Simulation summary

| Formula | Symmetry | Method | Remark | Result |
|---|---|---|---|---|
| La2Ru2GeSi | P4mm | DFT (r2SCAN) | - | elastic constant C33 71.48 GPa; elastic constant C44 21.25 GPa; Poisson's ratio (Hill average) 0.267; longitudinal speed of sound in a polycrystal 4.101 km/s; transverse speed of sound in a polycrystal 2.312 km/s; elastic Debye temperature 273.7 K |
| Si₄C₃Sn | R3m | DFT (PBEsol) | - | elastic constant C33 346.1 GPa; elastic constant C44 57.84 GPa; Poisson's ratio (Hill average) 0.272; Vickers hardness (empirical estimate) 11.63 GPa; longitudinal speed of sound in a polycrystal 7.791 km/s; transverse speed of sound in a polycrystal 4.359 km/s |
| SrMgZn₂Si₂ | P3̄m1 | DFT (PBEsol) | - | elastic constant C33 57.02 GPa; elastic constant C44 35.80 GPa; Poisson's ratio (Hill average) 0.262; longitudinal speed of sound in a polycrystal 4.955 km/s; transverse speed of sound in a polycrystal 2.814 km/s; elastic Debye temperature 346.2 K |
| Co₂Ga₂Ge | P3̄m1 | DFT (PBEsol) | - | elastic constant C33 307.5 GPa; elastic constant C44 76.90 GPa; Poisson's ratio (Hill average) 0.290; longitudinal speed of sound in a polycrystal 5.705 km/s; transverse speed of sound in a polycrystal 3.102 km/s; elastic Debye temperature 435.9 K |
| Cu₄Al₃ | R3̄ | DFT (PBEsol) | - | elastic constant C33 284.2 GPa; elastic constant C44 34.98 GPa; Poisson's ratio (Hill average) 0.374 |
| Mg₄PtSi₂ | R3̄m | DFT (PBEsol) | - | elastic constant C33 165.0 GPa; elastic constant C44 32.57 GPa; Poisson's ratio (Hill average) 0.273; longitudinal speed of sound in a polycrystal 5.227 km/s; transverse speed of sound in a polycrystal 2.923 km/s; elastic Debye temperature 356.6 K |
| Ga4NAs2Sb | I-42m | DFT (PBEsol) | - | elastic constant C33 116.5 GPa; elastic constant C44 61.97 GPa; Poisson's ratio (Hill average) 0.261; longitudinal speed of sound in a polycrystal 4.965 km/s; transverse speed of sound in a polycrystal 2.825 km/s; elastic Debye temperature 342.9 K |
| Mg₆La₂Ge₃ | P6̄2m | DFT (PBEsol) | - | elastic constant C33 108.8 GPa; elastic constant C44 43.93 GPa; Poisson's ratio (Hill average) 0.209; longitudinal speed of sound in a polycrystal 5.074 km/s; transverse speed of sound in a polycrystal 3.076 km/s; elastic Debye temperature 356.3 K |
| LaMo₂Si₂C | P4/mmm | DFT (PBEsol) | - | elastic constant C33 300.9 GPa; elastic constant C44 97.26 GPa; Poisson's ratio (Hill average) 0.247 |
| Sn₂PtS₃Se₃ | P3m1 | PBEsol+D3(BJ) | doubtful: it relaxed to a cell whose proportions differ from the given one's by over 8% | elastic constant C33 47.82 GPa; elastic constant C44 20.17 GPa; Poisson's ratio (Hill average) 0.285 |
| La₂Ni₄P₃ | I4̄m2 | DFT (PBEsol) | - | elastic constant C33 244.6 GPa; elastic constant C44 67.36 GPa; Poisson's ratio (Hill average) 0.292; longitudinal speed of sound in a polycrystal 5.770 km/s; transverse speed of sound in a polycrystal 3.127 km/s; elastic Debye temperature 413.3 K |
| Ir₈Co | I4/mmm | DFT (r2SCAN) | - | elastic constant C33 605.1 GPa; elastic constant C44 261.8 GPa; Poisson's ratio (Hill average) 0.245; longitudinal speed of sound in a polycrystal 5.585 km/s; transverse speed of sound in a polycrystal 3.245 km/s; elastic Debye temperature 446.9 K |
| Ba₂YO₃F | P4/nmm | BLYP | - | elastic constant C33 126.9 GPa; elastic constant C44 26.44 GPa; Poisson's ratio (Hill average) 0.307; longitudinal speed of sound in a polycrystal 4.810 km/s; transverse speed of sound in a polycrystal 2.538 km/s; elastic Debye temperature 312.2 K |
| Cs2SnCl4Br2 | I4/mmm | DFT (PBEsol) | - | elastic constant C33 15.70 GPa; elastic constant C44 7.44 GPa; Poisson's ratio (Hill average) 0.263; longitudinal speed of sound in a polycrystal 2.204 km/s; transverse speed of sound in a polycrystal 1.249 km/s; elastic Debye temperature 129.8 K |
| Mg₄PtSn | R3̄m | DFT (PBEsol) | - | elastic constant C33 69.48 GPa; elastic constant C44 17.92 GPa; Poisson's ratio (Hill average) 0.348 |
| Mg3La3AuIn2 | P-62m | DFT (PBEsol) | - | elastic constant C33 77.92 GPa; elastic constant C44 39.15 GPa; Poisson's ratio (Hill average) 0.308; longitudinal speed of sound in a polycrystal 3.599 km/s; transverse speed of sound in a polycrystal 1.895 km/s; elastic Debye temperature 211.4 K |
| Y₅Au₄Al | P4/mmm | DFT (PBEsol) | - | elastic constant C33 121.8 GPa; elastic constant C44 40.63 GPa; Poisson's ratio (Hill average) 0.324; longitudinal speed of sound in a polycrystal 3.826 km/s; transverse speed of sound in a polycrystal 1.951 km/s; elastic Debye temperature 230.6 K |
| Ti4CuZn | P4/mmm | DFT (PBEsol) | - | elastic constant C33 148.9 GPa; elastic constant C44 99.50 GPa; Poisson's ratio (Hill average) 0.336; longitudinal speed of sound in a polycrystal 5.746 km/s; transverse speed of sound in a polycrystal 2.854 km/s; elastic Debye temperature 384.6 K |
| Hf2TiGe2 | P4/mbm | DFT (PBEsol) | - | elastic constant C33 223.6 GPa; elastic constant C44 120.7 GPa; highest zone-centre vibration of the computed cell 273.7 cm⁻¹; Poisson's ratio (Hill average) 0.233; longitudinal speed of sound in a polycrystal 5.103 km/s; transverse speed of sound in a polycrystal 3.009 km/s |
| BaMnCoP2 | I-4m2 | DFT (PBEsol) | - | elastic constant C33 118.7 GPa; elastic constant C44 57.77 GPa; Poisson's ratio (Hill average) 0.241; longitudinal speed of sound in a polycrystal 5.452 km/s; transverse speed of sound in a polycrystal 3.184 km/s; elastic Debye temperature 406.2 K |
| InGa4PSb4 | R3m | DFT (PBEsol) | - | elastic constant C33 106.0 GPa; elastic constant C44 26.39 GPa; Poisson's ratio (Hill average) 0.274; Vickers hardness (empirical estimate) 4.234 GPa; longitudinal speed of sound in a polycrystal 4.080 km/s; transverse speed of sound in a polycrystal 2.276 km/s |
| Co2AgAl3 | P4/mmm | DFT (PBEsol) | - | elastic constant C33 161.7 GPa; elastic constant C44 85.60 GPa; Poisson's ratio (Hill average) 0.304; longitudinal speed of sound in a polycrystal 6.043 km/s; transverse speed of sound in a polycrystal 3.207 km/s; elastic Debye temperature 456.0 K |
| RbLi₂InCl₆ | R3̄ | DFT (PBEsol) | - | elastic constant C33 25.09 GPa; elastic constant C44 5.33 GPa; Poisson's ratio (Hill average) 0.280; longitudinal speed of sound in a polycrystal 3.241 km/s; transverse speed of sound in a polycrystal 1.792 km/s; elastic Debye temperature 197.4 K |
| SrTaNiAs2 | F222 | hybrid DFT (HSE06) | - | elastic constant C33 102.1 GPa; elastic constant C44 19.01 GPa; Poisson's ratio (Hill average) 0.340; longitudinal speed of sound in a polycrystal 3.862 km/s; transverse speed of sound in a polycrystal 1.902 km/s; elastic Debye temperature 231.6 K |